formula, case, method, result
gaseous YCl2(NEt2), name: dichloro(diethylamido)yttrium, ωB97M-V//ωB97X-D3(BJ), N 2p share of the orbital emptied by vertical ionization 70 %; H 1s share of the orbital emptied by vertical ionization 17 %; Y 4d share of the orbital emptied by vertical ionization 4 %; root-mean-square radius of the orbital emptied by vertical ionization 1.6 Å
gaseous PH2(hmds), name: (bis(trimethylsilyl)amino)phosphine, ωB97M-V//ωB97X-D3(BJ), N 2p share of the orbital emptied by vertical ionization 52 %; C 2p share of the orbital emptied by vertical ionization 18 %; P 3p share of the orbital emptied by vertical ionization 12 %; H 1s share of the orbital emptied by vertical ionization 10 %; root-mean-square radius of the orbital emptied by vertical ionization 2.1 Å